Simulation summary

Within HSE06 + one-dimensional multiphonon theory, boron in an interstitial position in 4H-SiC (total magnetization (μB): 0 for q = +3, 1 for q = +2, metastable minimum for q = +3) (remark: from an extrapolated curve; other routes probably dominate; such values missed their lab check badly, and real capture can be far faster) is found to have a σ<sub>n</sub> (direct multiphonon, 300 K, q = +3) of 1.1e-23 cm², a σ<sub>n</sub> (direct multiphonon, 150 K, q = +3) of 1.4e-23 cm², a σ<sub>n</sub> (direct multiphonon, 450 K, q = +3) of 2e-23 cm², a C<sub>n</sub> (300 K, direct multiphonon capture, defect charge q = +3 before capture) of 2.1e-16 cm³/s and an E<sub>σ</sub> for electron capture near 300 K, initial charge state q = +3 of 0.02 eV. P on O's site in InGaZnO4 (P2/m) (with its cations ordered, on the O site with 3 In + 1 Zn neighbours at a mean 2.12 Å, net spin 1 μB at charge +6 and 0 μB at charge +5) was studied in HISS + one-dimensional multiphonon theory with HSE06 coupling (remark: it has rearranged away from the named sites; one charge is never the lowest (negative U); an unsure charge correction; other routes probably dominate; such values missed their lab check badly, and real capture can be far faster), where its σ<sub>n</sub> (direct multiphonon, 300 K, q = +6) equals 6.2e-23 cm². Within HISS + one-dimensional multiphonon theory with HSE06 coupling, a lutetium-on-hafnium substitution in baddeleyite-type HfO<sub>2</sub> (total magnetic moment 1 μB for q = 0 and 0 μB for q = -1) (remark: the same atoms are lower as another defect; the host also self-traps holes; from an extrapolated curve; near or past the s-wave limit, so it only shows fast capture; such values missed their lab check badly, and real capture can be far faster) is found to have a σ<sub>p</sub>(T = 300 K) for direct multiphonon capture of a hole at a defect of charge -1 of 1.4e-12 cm². Gold in an interstitial position in β-Si<sub>3</sub>N<sub>4</sub> (total magnetic moment 1 μB for q = -2 and 0 μB for q = -3) was studied in r²SCAN + one-dimensional multiphonon theory with HSE06 coupling (remark: one charge is never the lowest (negative U); the repulsion is overstated; depends on where the coupling is taken; such values missed their lab check badly, and real capture can be far faster), where its σ<sub>n</sub> (direct multiphonon, 300 K, q = -2) equals 1.5e-20 cm². Within HSE06 + one-dimensional multiphonon theory, hydrogen in an interstitial position adjacent to a calcium-on-gallium substitution in wurtzite GaN (total magnetic moment 1 μB for q = +1 and 0 μB for q = 0) (remark: from an extrapolated curve; such values missed their lab check badly, and real capture can be far faster) is found to have a σ<sub>p</sub>(T = 300 K) for direct multiphonon capture of a hole at a defect of charge 0 of 2.1e-16 cm², a σ<sub>p</sub>(T = 150 K) for direct multiphonon capture of a hole at a defect of charge 0 of 3.2e-17 cm², a σ<sub>p</sub>(T = 450 K) for direct multiphonon capture of a hole at a defect of charge 0 of 4.6e-16 cm², a hole capture coefficient C<sub>p</sub> at 300 K by direct multiphonon capture, initial charge state 0 of 2.1e-09 cm³/s and an E<sub>a</sub> of the hole-capture cross-section σ<sub>p</sub>(T) around 300 K (initial charge state q = 0) of 0.06 eV. Within r²SCAN + one-dimensional multiphonon theory with HSE06 coupling, a zinc substitutional adjacent to a carbon substitutional in diamond cubic Si (Fd-3m) (total magnetic moment 1 μB for q = -1 and 0 μB for q = -2) (remark: such values missed their lab check badly, and real capture can be far faster) is found to have a σ<sub>n</sub> (direct multiphonon, 300 K, q = -1) of 2.1e-18 cm². Within DD-r²SCAN + one-dimensional multiphonon theory with HSE06 coupling, a silicon vacancy in α-quartz SiO<sub>2</sub> (total magnetization (μB): 0 for q = 0, 1 for q = -1, metastable minimum for q = -1) (remark: a lower electronic state was found; one charge is never the lowest (negative U); one vibration describes it poorly; from an extrapolated curve; such values missed their lab check badly, and real capture can be far faster) is found to have a σ<sub>n</sub> (direct multiphonon, 300 K, q = 0) of 3.2e-14 cm². Within r²SCAN + one-dimensional multiphonon theory with HSE06 coupling, an arsenic-on-oxygen substitution in beta-Ga<sub>2</sub>O<sub>3</sub> (C2/m) (3-fold Ga-coordinated O site, mean distance 1.91 Å, total magnetic moment 1 μB for q = 0 and 0 μB for q = -1) (remark: one charge is never the lowest (negative U); such values missed their lab check badly, and real capture can be far faster) is found to have a σ<sub>n</sub> (direct multiphonon, 300 K, q = 0) of 2.4e-15 cm². Within HSE06 + one-dimensional multiphonon theory, S on O's site in monoclinic ZrO2 (P21/c) (on the O site with 3 Zr neighbours at a mean 2.09 Å, net spin 1 μB at charge +3 and 0 μB at charge +2, in a metastable form at charge +2) (remark: it has rearranged away from the named sites; one charge is never the lowest (negative U); the host also self-traps holes; the repulsion is overstated; such values missed their lab check badly, and real capture can be far faster) is found to have a σ<sub>p</sub>(T = 300 K) for direct multiphonon capture of a hole at a defect of charge +2 of 2e-19 cm², a σ<sub>p</sub>(T = 150 K) for direct multiphonon capture of a hole at a defect of charge +2 of 9.2e-21 cm², a σ<sub>p</sub>(T = 450 K) for direct multiphonon capture of a hole at a defect of charge +2 of 7.9e-19 cm², a hole capture coefficient C<sub>p</sub> at 300 K by direct multiphonon capture, initial charge state +2 of 1.3e-12 cm³/s and an E<sub>a</sub> of the hole-capture cross-section σ<sub>p</sub>(T) around 300 K (initial charge state q = +2) of 0.10 eV. Within HISS + one-dimensional multiphonon theory with HSE06 coupling, a silicon vacancy in sinoite (Si<sub>2</sub>N<sub>2</sub>O) (total magnetization (μB): 0 for q = -2, 1 for q = -3, metastable minimum for q = -2) (remark: a lower electronic state was found; the carrier changes its orbital on the way; one vibration describes it poorly; from an extrapolated curve; the repulsion is overstated; such values missed their lab check badly, and real capture can be far faster) is found to have a σ<sub>n</sub> (direct multiphonon, 300 K, q = -2) of 2.5e-24 cm². Within HISS + one-dimensional multiphonon theory with HSE06 coupling, antisite nitrogen on the aluminum sublattice in wurtzite AlN (total magnetic moment 0 μB for q = +2 and 1 μB for q = +1) (remark: a lower electronic state was found; the carrier changes its orbital on the way; such values missed their lab check badly, and real capture can be far faster) is found to have a σ<sub>p</sub>(T = 300 K) for direct multiphonon capture of a hole at a defect of charge +1 of 2.4e-18 cm².